Computed values

gas-phase dissociation MoF5(NHMe) → MoF4(NHMe) + F; B2GP-PLYP-D3(BJ)//ωB97X-D3(BJ) (remark: not checked against measurements); D_0: 3.38 eV
gas-phase dissociation AsCl2(NEt2) → AsCl2 + NEt2; r2SCAN-D4//ωB97X-D3(BJ) (remark: not checked against measurements); D_0: 2.30 eV
cleavage of the CHClBr–F bond in gas-phase CHFClBr; B2GP-PLYP-D3(BJ)//ωB97X-D3(BJ) (remark: not checked against measurements); D_0: 4.52 eV
loss of PH₃ from BCl₃(PH₃) to give BCl₃ in the gas phase; PBE0-D3(BJ)//ωB97X-D3(BJ) (remark: not checked against measurements); D_0: 0.34 eV
gas-phase dissociation TiCl(OMe)3 → TiCl(OMe)2 + OCH3; ωB97M-V//ωB97X-D3(BJ) (remark: not checked against measurements); D_0: 3.80 eV
gas-phase dissociation SiF3(NHMe) → SiF3 + NHMe; PBE0-D3(BJ)//ωB97X-D3(BJ) (remark: not checked against measurements); D_0: 4.59 eV
N–OH bond cleavage in gas-phase N(OH); ωB97M-V//ωB97X-D3(BJ) (remark: not checked against measurements); D_0: 3.14 eV
gas-phase dissociation CH2=CMeCOOMe → CH3C(CH2)C(O)OCH2 + H, parent molecule: methyl methacrylate; ωB97M-V//ωB97X-D3(BJ) (remark: not checked against measurements; a structure keeps a stray imaginary mode); D_0: 4.18 eV
gas-phase dissociation OsMe4 → OsMe3 + CH3; r2SCAN-D4//ωB97X-D3(BJ) (remark: not checked against measurements); D_0: 2.89 eV
gas-phase dissociation RhMeCl → RhMe + Cl; ωB97M-V//ωB97X-D3(BJ) (remark: not checked against measurements; a ground state's spin is unsure); D_0: 3.35 eV
the gas-phase dissociation ZrHF → ZrH + F; CCSD(T)//ωB97X-D3(BJ) (remark: not checked against measurements; a ground state's spin is unsure); D_0: 6.87 eV
gas-phase dissociation AlBr3(thf) → AlBr3 + THF, thf: tetrahydrofuran; ωB97M-V//ωB97X-D3(BJ) (remark: not checked against measurements); D_0: 1.58 eV
cleavage of the VBr₂–O bond in gas-phase VOBr₂; PBE0-D3(BJ)//ωB97X-D3(BJ) (remark: not checked against measurements); D_0: 5.50 eV
the gas-phase dissociation MoCl2(PMe3) → MoCl2 + PMe3; B2GP-PLYP-D3(BJ)//ωB97X-D3(BJ) (remark: not checked against measurements); D_0: 1.93 eV
the gas-phase dissociation SnMe → Sn + CH3; B2GP-PLYP-D3(BJ)//ωB97X-D3(BJ) (remark: not checked against measurements; an atom's spin-orbit lowering may be too small); D_0: 2.21 eV
cleavage of the FeH(CO)₂–H bond in gas-phase FeH₂(CO)₂; ωB97M-V//ωB97X-D3(BJ) (remark: not checked against measurements; a ground state's spin is unsure); D_0: 2.49 eV
loss of CO from Ir(CO)₂ to give Ir(CO) in the gas phase; B2GP-PLYP-D3(BJ)//ωB97X-D3(BJ) (remark: not checked against measurements); D_0: 2.10 eV
cleavage of the SnH₂Cl–H bond in gas-phase SnH₃Cl; B2GP-PLYP-D3(BJ)//ωB97X-D3(BJ) (remark: not checked against measurements); D_0: 3.07 eV
gas-phase dissociation GeH3(tBu) → GeH2(tBu) + H; ωB97M-V//ωB97X-D3(BJ) (remark: not checked against measurements); D_0: 3.56 eV
cleavage of the SiH(OSiH₃)–H bond in gas-phase SiH₂(OSiH₃); B2GP-PLYP-D3(BJ)//ωB97X-D3(BJ) (remark: not checked against measurements); D_0: 2.44 eV
gas-phase dissociation TiCl2(OEt) → TiCl2 + OEt; PBE0-D3(BJ)//ωB97X-D3(BJ) (remark: not checked against measurements; a structure keeps a stray imaginary mode); D_0: 4.39 eV
gas-phase dissociation AuMe2(PMe3) → AuMe(PMe3) + CH3; r2SCAN-D4//ωB97X-D3(BJ) (remark: not checked against measurements); D_0: 0.24 eV
gas-phase dissociation Si(O)MeCl → Si(O)Me + Cl; r2SCAN-D4//ωB97X-D3(BJ) (remark: not checked against measurements); D_0: 4.50 eV
loss of CO from Ru(CO)₃(N₂) to give Ru(CO)₂(N₂) in the gas phase; CCSD(T)//ωB97X-D3(BJ) (remark: not checked against measurements; some of this molecule's thresholds have a large triples correction); D_0: 1.62 eV
cleavage of the PbH₂–H bond in gas-phase PbH₃; r2SCAN-D4//ωB97X-D3(BJ) (remark: not checked against measurements); D_0: 1.44 eV
cleavage of the TiHCl₂–H bond in gas-phase TiH₂Cl₂; ωB97M-V//ωB97X-D3(BJ) (remark: not checked against measurements); D_0: 2.13 eV
cleavage of the TiCl₂–Cl bond in gas-phase TiCl₃; r2SCAN-D4//ωB97X-D3(BJ) (remark: not checked against measurements); D_0: 4.70 eV
loss of NCO from Ga(NCO)₂ to give Ga(NCO) in the gas phase; ωB97M-V//ωB97X-D3(BJ) (remark: not checked against measurements); D_0: 1.94 eV
gas-phase dissociation Hf(MeCp)(NMe2)3 → Hf(MeCp)(NMe2)2 + NMe2; ωB97M-V//ωB97X-D3(BJ) (remark: not checked against measurements); D_0: 3.93 eV
gas-phase dissociation Al(allyl)Me2 → Al(allyl)Me + CH3; B2GP-PLYP-D3(BJ)//ωB97X-D3(BJ) (remark: not checked against measurements); D_0: 3.36 eV
gas-phase dissociation MgCp(SMe) → Mg(SMe) + Cp; PBE0-D3(BJ)//ωB97X-D3(BJ) (remark: not checked against measurements); D_0: 3.43 eV
cleavage of the TiCl₂(OSiH₃)–Cl bond in gas-phase TiCl₃(OSiH₃); ωB97M-V//ωB97X-D3(BJ) (remark: not checked against measurements); D_0: 3.76 eV